First-principles data

formula, space group, system, functional, result
EuGe2-type barium silicide, -, "neutral Ba on the Si site (Ba_Si), 54-atom supercell", DFT (PBEsol), density of states within about 0.4 eV of the Fermi level 0.393 states/eV per atom
AuIn₂Yb, Cmcm, -, r2SCAN+SOC, density of states within about 0.4 eV of the Fermi level 2.603 states/eV per atom
gadolinium digermanate, C2/m, -, SevenNet-0 (machine-learned potential), shear modulus (Hill average) 40.38 GPa; Young's modulus (Hill average) 108.8 GPa; Poisson's ratio (Hill average) 0.346; longitudinal speed of sound in a polycrystal 5.460 km/s; transverse speed of sound in a polycrystal 2.646 km/s; elastic Debye temperature 359.2 K
Pb4Sn2Mg2Te3S5, P1, -, PET-OMAD-S (machine-learned potential), shear modulus (Hill average) 16.16 GPa; Young's modulus (Hill average) 40.85 GPa; highest zone-centre vibration of the computed cell 276.1 cm⁻¹; energy of mixing from Pb2SnMgTe4 and Pb2SnMgS4 in the C2/m structure 58.16 meV/atom; Poisson's ratio (Hill average) 0.264; longitudinal speed of sound in a polycrystal 2.806 km/s